Computed values

crystal, symmetry, theory, remark, formation energy per atom [eV per atom]
MgTl2Se4, R-3m, LDA, doubtful: it includes the strain energy of another functional's geometry, -0.44
MgAgCl3, P-31m, LDA, -, -1.62
MgAgCsTe2, I-4m2, PET-OMat-S+D3(BJ) (machine-learned potential), -, -0.78
ZrCuAl2, P4/mmm, PET-MAD-S 1.6 (machine-learned potential), -, -0.45